Simulation summary

Calculations on MnPtP (space group P4/nmm, #129) with MACE-MPA-0 (machine-learned potential) yield a formation energy per atom of -0.23 eV atom⁻¹.
With r²SCAN, we obtain for Pd4Au2Ag3 (space group C2/m, #12) a formation energy per atom of -0.11 eV atom⁻¹.